DFT results

At the WC level, P substituting for Ge in half-Heusler LiAlGe (1 in every 16 substituted) shows a N(E) within ~0.4 eV of E_F of 0.096 states/eV per atom.
At the PBE+D3 level, a 2D slab of ordered In0.5Ga0.5Se (Cm) (2-layer-thick film) (remark: doubtful) shows a conduction band minimum below the vacuum level of 4.38 eV.
At the GGA-PBE level, a neutral N vacancy defect (site 2 of 6) in ordered Zr0.5Ti0.5N (Amm2) (24-site supercell, all Δμ = 0 relative to the elemental phases) shows an energy of formation of 2.85 eV.
At the GGA-PBEsol level, a (100)-cut slab of AuAl (~13 Å thick, outermost Al replaced by Sn) shows an E_vac − E_F of 4.22 eV.
At the PBEsol0 level, HfGeSiN4 (I2_12_12_1) shows a theoretical energy gap of 4.64 eV.
According to r²SCAN, a sheet of Hf2SSe2Te (Pm) (3 layers) (remark: doubtful) has a N(E) within ~0.2 eV of E_F of 0.051 states/eV per atom.
At the GGA-PBEsol level, a neutral Si vacancy (10-fold site) in Ta5Si3 (Fmmm) (32-atom cell) shows a N(E) within ~0.4 eV of E_F of 0.367 states/eV per atom.
According to GGA-PBEsol, cubic VFeSb has a VRH shear modulus G of 64.30 GPa, a Young's modulus E in the Hill approximation of 172.2 GPa, an elastic stiffness coefficient c11 of 311.1 GPa, an elastic stiffness coefficient c12 of 112.5 GPa, an elastic stiffness coefficient c44 of 47.73 GPa and a Poisson's ratio ν_H in the Hill approximation of 0.339.